Calculated properties

According to the study of a defect (r2SCAN, against HSE06's band edges), interstitial Cl in Hg2Ge2AsP3 (space group C2) has an E$_f$(defect) at E$_F$ = (E$_V$ + E$_C$)/2 for the most favorable chemical potentials of 2.59 eV and an interstitial E$_f$ at E$_F$ = E$_g$/2 (elemental chemical potential) of 0.87 eV.

At the the study of a defect (r2SCAN, against HSE06's band edges, with one trapped carrier's self-interaction removed) level, In on Ti's site in HfTi3O8 (space group P2/c) shows an E$_f$(defect) at E$_F$ = (E$_V$ + E$_C$)/2 for the most favorable chemical potentials of 0.25 eV and a mid-gap defect formation energy minimised over sites and allowed chemical potentials of 0.25 eV.

At the the study of a defect (r2SCAN, against HSE06's band edges, with one trapped carrier's self-interaction removed) level, Pb on Ta's site in Li2TaNbO6 (space group R3) shows an E$_f$(defect) at E$_F$ = (E$_V$ + E$_C$)/2 for the most favorable chemical potentials of 1.71 eV.

According to the study of a defect (r2SCAN, against HSE06's band edges), Al at an interstitial site in Sr$_2$GeO$_4$ (space group Pna2$_1$, no. 33) has an E$_f$(defect) at E$_F$ = (E$_V$ + E$_C$)/2 for the most favorable chemical potentials of 2.39 eV and an interstitial E$_f$ at E$_F$ = E$_g$/2 (elemental chemical potential) of -0.86 eV.

At the the study of a defect (r2SCAN, against HSE06's band edges) level, a Sb substitutional on Sn in beryllium tin phosphide (BeSnP$_2$) (space group I-42d, no. 122) shows an E$_f$(defect) at E$_F$ = (E$_V$ + E$_C$)/2 for the most favorable chemical potentials of 1.15 eV.

At the the study of a defect (r2SCAN, against HSE06's band edges) level, Pd at an interstitial site in zinc-blende CdSe shows an E$_f$(defect) at E$_F$ = (E$_V$ + E$_C$)/2 for the most favorable chemical potentials of 1.34 eV and an interstitial E$_f$ at E$_F$ = E$_g$/2 (elemental chemical potential) of 1.19 eV.

At the the study of a defect (r2SCAN+rVV10, against HSE06's band edges) level, O at an interstitial site in silver cadmium aluminum telluride (AgCd$_2$AlTe$_4$) (space group I-42m, no. 121) shows an E$_f$(defect) at E$_F$ = (E$_V$ + E$_C$)/2 for the most favorable chemical potentials of 3.05 eV and an interstitial E$_f$ at E$_F$ = E$_g$/2 (elemental chemical potential) of -1.59 eV.

At the the study of a defect (r2SCAN, against HSE06's band edges) level, F at an interstitial site in magnesium zirconium oxide (MgZrO$_3$) (space group R3c, no. 161) shows an E$_f$(defect) at E$_F$ = (E$_V$ + E$_C$)/2 for the most favorable chemical potentials of 1.83 eV and an interstitial E$_f$ at E$_F$ = E$_g$/2 (elemental chemical potential) of -1.50 eV.

According to the study of a defect (r2SCAN, against HSE06's band edges), interstitial N in CdZn3S4 (space group P-43m) has an E$_f$(defect) at E$_F$ = (E$_V$ + E$_C$)/2 for the most favorable chemical potentials of 4.43 eV and an interstitial E$_f$ at E$_F$ = E$_g$/2 (elemental chemical potential) of 3.40 eV.

According to the study of a defect (r2SCAN+rVV10, against HSE06's band edges), a Si substitutional on Sb in Cd$_2$Sn$_2$SbAs$_3$ (space group C2, no. 5) has an E$_f$(defect) at E$_F$ = (E$_V$ + E$_C$)/2 for the most favorable chemical potentials of 1.15 eV and a mid-gap defect formation energy minimised over sites and allowed chemical potentials of 1.15 eV.

According to the study of a defect (r2SCAN+rVV10, against HSE06's band edges), interstitial Co in beta-As2Te3 (space group R-3m) has an E$_f$(defect) at E$_F$ = (E$_V$ + E$_C$)/2 for the most favorable chemical potentials of 1.99 eV and an interstitial E$_f$ at E$_F$ = E$_g$/2 (elemental chemical potential) of 0.77 eV.

At the the study of a defect (r2SCAN, against HSE06's band edges) level, H at an interstitial site in Cu$_6$Zn$_3$Sn$_3$Se$_4$S$_8$ (space group Cm, no. 8) shows an E$_f$(defect) at E$_F$ = (E$_V$ + E$_C$)/2 for the most favorable chemical potentials of 1.45 eV.

At the the study of a defect (r2SCAN, against HSE06's band edges) level, V on Ag's site in chalcopyrite AgInS2 (space group I-42d) shows an E$_f$(defect) at E$_F$ = (E$_V$ + E$_C$)/2 for the most favorable chemical potentials of 1.17 eV.

At the the study of a defect (r2SCAN, against HSE06's band edges) level, H at an interstitial site in AgCuHgSnTe$_4$ (space group I-4, no. 82) shows an E$_f$(defect) at E$_F$ = (E$_V$ + E$_C$)/2 for the most favorable chemical potentials of 1.36 eV.

At the the study of a defect (r2SCAN, against HSE06's band edges) level, Ru on V's site in Nb9VO25 (space group I-4) shows an E$_f$(defect) at E$_F$ = (E$_V$ + E$_C$)/2 for the most favorable chemical potentials of 0.89 eV.

According to the study of a defect (r2SCAN+rVV10, against HSE06's band edges), interstitial O in Cu2CdGeTe4 (space group I-42m) has an E$_f$(defect) at E$_F$ = (E$_V$ + E$_C$)/2 for the most favorable chemical potentials of 2.50 eV and an interstitial E$_f$ at E$_F$ = E$_g$/2 (elemental chemical potential) of -0.29 eV.

At the the study of a defect (r2SCAN, against HSE06's band edges) level, Ni at an interstitial site in In$_4$GeSe$_4$ (space group Pa-3, no. 205) shows an E$_f$(defect) at E$_F$ = (E$_V$ + E$_C$)/2 for the most favorable chemical potentials of 1.33 eV and an interstitial E$_f$ at E$_F$ = E$_g$/2 (elemental chemical potential) of 0.80 eV.

According to the study of a defect (r2SCAN+rVV10, against HSE06's band edges), Ge on Te's site in Mg2TeSe (space group R3m) has an E$_f$(defect) at E$_F$ = (E$_V$ + E$_C$)/2 for the most favorable chemical potentials of 2.19 eV.

At the the study of a defect (r2SCAN, against HSE06's band edges, with one trapped carrier's self-interaction removed) level, a F substitutional on O in barium strontium titanium oxide (BaSr$_3$Ti$_4$O$_{12}$) (space group I4mm, no. 107) shows an E$_f$(defect) at E$_F$ = (E$_V$ + E$_C$)/2 for the most favorable chemical potentials of -1.51 eV.

According to the study of a defect (r2SCAN, against HSE06's band edges, with one trapped carrier's self-interaction removed), Mg on Zr's site in HfZrO4 (space group P21/c) has an E$_f$(defect) at E$_F$ = (E$_V$ + E$_C$)/2 for the most favorable chemical potentials of -0.43 eV.

At the the study of a defect (r2SCAN+rVV10, against HSE06's band edges) level, H at an interstitial site in silver copper indium telluride (AgCu$_3$In$_4$Te$_8$) (space group P1, no. 1) shows an E$_f$(defect) at E$_F$ = (E$_V$ + E$_C$)/2 for the most favorable chemical potentials of 1.90 eV.

At the the study of a defect (r2SCAN+rVV10, against HSE06's band edges) level, Mg at an interstitial site in SnGe$_3$Te$_4$ (space group R3m, no. 160) shows an E$_f$(defect) at E$_F$ = (E$_V$ + E$_C$)/2 for the most favorable chemical potentials of 1.69 eV and an interstitial E$_f$ at E$_F$ = E$_g$/2 (elemental chemical potential) of -0.23 eV.

According to the study of a defect (r2SCAN+rVV10, against HSE06's band edges), a C substitutional on N in Ca$_3$AsN (space group Pnma, no. 62) has an E$_f$(defect) at E$_F$ = (E$_V$ + E$_C$)/2 for the most favorable chemical potentials of 1.66 eV.

According to the study of a defect (r2SCAN+rVV10, against HSE06's band edges), Be at an interstitial site in Cu$_2$InGaTe$_2$Se$_2$ (space group C2, no. 5) has an E$_f$(defect) at E$_F$ = (E$_V$ + E$_C$)/2 for the most favorable chemical potentials of 2.76 eV and an interstitial E$_f$ at E$_F$ = E$_g$/2 (elemental chemical potential) of 1.76 eV.

According to the study of a defect (r2SCAN+rVV10, against HSE06's band edges), Na at an interstitial site in mercury beryllium selenide (Hg$_4$BeSe$_5$) (space group I-4, no. 82) has an E$_f$(defect) at E$_F$ = (E$_V$ + E$_C$)/2 for the most favorable chemical potentials of -0.06 eV and an interstitial E$_f$ at E$_F$ = E$_g$/2 (elemental chemical potential) of -1.84 eV.

At the the study of a defect (r2SCAN+rVV10, against HSE06's band edges, with one trapped carrier's self-interaction removed) level, a P substitutional on S in sodium zirconium sulfide (Na$_2$ZrS$_3$) (space group C2/m, no. 12) shows an E$_f$(defect) at E$_F$ = (E$_V$ + E$_C$)/2 for the most favorable chemical potentials of 1.32 eV.

According to the study of a defect (r2SCAN, against HSE06's band edges), a Cr substitutional on In in indium sulfide (InS) (space group Pnnm, no. 58) has an E$_f$(defect) at E$_F$ = (E$_V$ + E$_C$)/2 for the most favorable chemical potentials of 1.60 eV.

According to the study of a defect (r2SCAN, against HSE06's band edges), interstitial Li in PtGe64 (space group R-3m) has an E$_f$(defect) at E$_F$ = (E$_V$ + E$_C$)/2 for the most favorable chemical potentials of 0.90 eV and an interstitial E$_f$ at E$_F$ = E$_g$/2 (elemental chemical potential) of -0.16 eV.

At the the study of a defect (r2SCAN+rVV10, against HSE06's band edges) level, Co at an interstitial site in magnesium zinc tin arsenide (MgZnSn$_2$As$_4$) (space group I-4, no. 82) shows an E$_f$(defect) at E$_F$ = (E$_V$ + E$_C$)/2 for the most favorable chemical potentials of 2.15 eV and an interstitial E$_f$ at E$_F$ = E$_g$/2 (elemental chemical potential) of 1.62 eV.

At the the study of a defect (r2SCAN+rVV10, against HSE06's band edges, with one trapped carrier's self-interaction removed) level, Sn on Sb's site in Sr5Sb2O2 (space group Ima2) shows an E$_f$(defect) at E$_F$ = (E$_V$ + E$_C$)/2 for the most favorable chemical potentials of 0.42 eV and a mid-gap defect formation energy minimised over sites and allowed chemical potentials of 0.42 eV.

According to the study of a defect (r2SCAN+rVV10, against HSE06's band edges), H at an interstitial site in Bi$_4$Te$_3$Se$_3$ (space group R3m, no. 160) has an E$_f$(defect) at E$_F$ = (E$_V$ + E$_C$)/2 for the most favorable chemical potentials of 1.15 eV.

According to the study of a defect (r2SCAN, against HSE06's band edges), Cu at an interstitial site in hafnium zirconium oxide (Hf$_3$ZrO$_8$) (space group P-1, no. 2) has an E$_f$(defect) at E$_F$ = (E$_V$ + E$_C$)/2 for the most favorable chemical potentials of 2.45 eV and an E$_f$(Cu_i) at E$_F$ = E$_{VBM}$ + E$_g$/2 with μ_Cu at its elemental value of 2.45 eV.